With r2SCAN meta-GGA, we obtain for a (001)-oriented surface of lithium cerium germanide (Li4Ce3Ge4) [Immm] (half a plane of Ce termination above CeGe2) a work function of 2.27 eV.

Calculations on a (001)-oriented surface of titanium niobium boride (TiNb3B4) [Pmm2] (Nb termination above B, B, Nb and Nb) with r2SCAN meta-GGA yield a work function of 3.98 eV.